According to HSE06 on r²SCAN geometries, a Ga atom (bonded to 5 O at 1.88 to 2.02 Å) (the higher in coupling of 2 such) in amorphous gallium zinc oxide with an atomic Ga:Zn ratio of 5:1 (defect-free, quenched sample 8) (remark: such values missed their lab check; a learned potential made the glass) has a gallium-71 quadrupolar coupling C_Q of 28.6 MHz.